{"compound": "Ir at the Σ9 symmetric tilt boundary with GB plane (221) and tilt axis [1-10] in bcc Mo", "system": "replacing Mo at the most open boundary site, coverage of one solute atom per 0.89 nm²", "method": "r2SCAN", "remark": "this method missed its lab check", "energy change on moving the solute from a substitutional site in bulk Mo to the segregation site [eV]": -0.46}
{"compound": "Sc-segregated Mo(001)/TiN(001) coincidence interface", "system": "substituting at the Mo site of greatest compression, areal density one solute per 0.79 nm², 8:9 cell matching, rotation angle 45°, TiN in-plane strains of -0.7% and -0.7%", "method": "r2SCAN", "remark": "not checked against measurements; an idealized interface, with no sites tried inside the TiN", "energy change on moving the solute from a substitutional site in bulk Mo to the segregation site [eV]": 0.13}